Simulation summary

Crystal & Method & Remark & Result \\
\hline
Hf$_3$AlN(001)/SrN$_6$(001) interface & r²SCAN+rVV10 & this method failed a lab check: work of separation & W$_{sep}$ 2.62 J/m^2 \\
HoTe(100)/ErAs(100) interface & r²SCAN+rVV10 & - & W$_{sep}$ 0.62 J/m^2; minimum atom–atom distance between film and substrate 2.82 Å; junction contact potential -0.74 eV \\
As(01$\bar{1}$2)–1L GaSe interface & r²SCAN+rVV10 & - & rigid work of separation 0.284 J/m^2; interlayer distance 3.415 Å; work function Φ of the contact 4.478 eV; vacuum level (VL) shift due to the added sheet -0.085 eV \\
film of KSmS$_2$(0001) on MgBr$_2$(0001) & r²SCAN+rVV10 with HSE06 band edges & 4f levels left out & VBO (KSmS$_2$ relative to MgBr$_2$) 5.29 eV; CBO (KSmS$_2$ relative to MgBr$_2$) 2.92 eV \\
film of InGaO$_3$(0001) on PoO$_2$(111) & r²SCAN+rVV10 with HSE06 band edges & - & VBO (InGaO$_3$ relative to PoO$_2$) 0.30 eV \\
film of orthorhombic BaTiO$_3$(100) on tetragonal PbTiO$_3$(100) & r²SCAN+rVV10 with HSE06 band edges & - & VBO (BaTiO$_3$ relative to PbTiO$_3$) -1.09 eV; CBO (BaTiO$_3$ relative to PbTiO$_3$) -0.44 eV \\
SrNb$_4$O$_6$(001)/tetragonal HfO$_2$(001) interface & r²SCAN+rVV10 & - & minimum atom–atom distance between film and substrate 2.46 Å; interfacial dipole -1.74 eV \\
MnIr(101) contact to MgCN$_2$(01$\bar{1}$2) & r²SCAN+rVV10 with HSE06 band edges & this method failed a lab check: a barrier's change between two metals on one substrate & electron injection barrier 2.51 eV; hole injection barrier 2.52 eV \\
PtCoO$_2$(01$\bar{1}$2)/SiGe(110) interface & r²SCAN+rVV10 & - & minimum atom–atom distance between film and substrate 1.73 Å; interfacial dipole 0.36 eV \\
Au(100)–1L TiS$_3$ interface & r²SCAN+rVV10 & - & rigid work of separation 0.699 J/m^2; interlayer distance 2.707 Å; work function Φ of the contact 5.149 eV; vacuum level (VL) shift due to the added sheet -0.166 eV \\
CoZn$_{13}$ deposited on 3C-SiC(110) & DFT (r2SCAN) & - & interfacial energy γ 2.03 J/m^2 \\
amorphous SiO2/largely crystalline HfO2 with an oxide layer of 75% Sn and 25% Ag & r²SCAN with HSE06's opening & a learned potential made the glass & calculated band gap E$_g$ of the slab 3.072 eV \\